Simulation summary

Task: estimate the the study of adsorption in HSE06+D4 (starting from r2SCAN's structures) result for a (001)-oriented surface of orthorhombic NbNiB2 (niobium nickel boride) [Pnma].
Answer: adsorption energy of H by HSE06+D4 -1.09 eV

Task: estimate the the study of adsorption in HSE06+D4 (starting from r2SCAN's structures) result for a (20-1)-oriented surface of monoclinic Ca2NiGe2 (calcium nickel germanide) [C2/m].
Answer: adsorption energy of H by HSE06+D4 -0.32 eV, adsorption energy of CO by HSE06+D4 -1.27 eV and adsorption energy of H less that of CO by HSE06+D4 0.95 eV